First-principles data

According to DD-PBE0 on HSE06 geometries, a manganese-on-titanium substitution in rutile TiO2 (charge -1, spin 2, about D2h symmetry, nucleus: Ti with 6 O at 1.89 to 2.00 Å, 2.9 Å from the atom with the most spin, mean of 2 alike) (remark: hardly checked against measurements for such a metal) has an isotropic ⁴⁷Ti hyperfine coupling a of -1.03 MHz and an axial ⁴⁷Ti hyperfine coupling b (A∥ = a + 2b) of -0.18 MHz.